Calculated properties

- Ca2Rh3Sn5 [Cmc21]: r2SCAN lowest antisite pair formation energy 0.65 eV
- Mg1 O5 Sn2 [#63]: a search for surface states (r2SCAN) calculated surface E_g with a semi-local functional 2.62 eV
- Hf4 Se1 [#122]: r2SCAN bulk modulus B_0 121 GPa
- Hf2Sb2H [P-4m2], (001) surface: r2SCAN E_vac − E_F 4.42 eV
- Mn4 Si2 Tb1 [#65]: r2SCAN (remark: 4f moments left out) maximum atomic magnetic moment μ_max 3.45 Bohr magnetons, magnetisation μ_0M 0.00 T, absolute DOS spin polarization at E_F 0.00 %
- Cu2 Sn1 Te4 Tl2 [#72]: HSE06 mean atomic volume 30.9 Å³ per atom
- orthorhombic LuCrO₃: HSE06 calculated energy band gap 4.47 eV
- As1 Bi1 Co1 O5 [#2]: HSE06 calculated energy band gap 3.93 eV
- Rh2O3 [Pbcn]: r2SCAN enthalpy of formation -0.89 eV/atom; vs experiment: Rh2O3 (phase not stated): formation enthalpy = -0.7939 eV/atom (298 K)
- Y12Ag5In [Immm], (100) surface: r2SCAN surface formation energy 1.06 J/m2
- La2 O3 Y1 [#164]: r2SCAN+rVV10, at 300 K with vibrations mean atomic volume at T = 300 K (r²SCAN, lattice vibrations included) 15.97 Å³ per atom
- Ga7Si8AsO28 [P1]: r2SCAN bulk modulus B_0 117 GPa